orthorhombic LuVAsO [Pmma]
functional: r2SCAN+D3(BJ)
hole effective mass (harmonic mean over directions): 1.213 m_e
largest atomic spin magnetic moment: 2.072 Bohr magnetons

rhombohedral KLi3S2 [R-3m]
functional: r²SCAN
hole effective mass (harmonic mean over directions): 1.269 m_e